r²SCAN on r²SCAN+rVV10 geometries predicts that a surface C atom (bonded to 3 H, and to C of the adsorbate; 1.8 Å above the adsorbate-free surface's top heavy atom) beside reacted acetylacetone (enol) (turned into C6H11O2 (with CH3 from the slab, on Si)) on α-cristobalite SiO2(101) with 4.9 Si-CH3 per nm² (coverage 0.61 per nm²) (remark: other products may be lower) has a ground-state Bader charge of C of -0.02 e and a Bader charge of C with the core hole (hole charge included) of -1.11 e.